DFT results

Calculations on the reaction SiCl* → Cl* + Si* on Ru(0001) with optB88-vdW//rev-vdW-DF2 (remark: not checked against measurements) yield a reaction energy for separately adsorbed reactants and products of -0.31 eV.
Calculations on the Cl-transfer step from adsorbed SiH2Cl to the Mo(321) surface, SiH2Cl* → SiH2* + Cl* with optB88-vdW//rev-vdW-DF2 (remark: not checked against measurements) yield a reaction energy for separately adsorbed reactants and products of -1.11 eV.